First-principles data

* monoclinic HfO$_{2}$, F–vacancy defect pair ($\mathrm{F_{O}}$–$\mathrm{Va_{O}}$), 3-fold Hf-coordinated O site (mean distance 2.08 Å) and 3-fold Hf-coordinated O site (mean distance 2.08 Å), total magnetic moment 1 μB for q = +2 and 0 μB for q = +1, metastable configuration for q = +1: r²SCAN (remark: the pair isn't bound at some charges; such values missed their lab check) relaxation energy in charge state +2, from the equilibrium geometry of charge state +1 1.03 eV, HR factor, q = +2, starting at the q = +1 geometry 34, energy of the effective phonon mode at charge +2, 1D configuration coordinate for the +2/+1 transition 24 meV, relaxation energy in charge state +1, from the equilibrium geometry of charge state +2 0.94 eV, HR factor, q = +1, starting at the q = +2 geometry 32, energy of the effective phonon mode at charge +1, 1D configuration coordinate for the +2/+1 transition 23 meV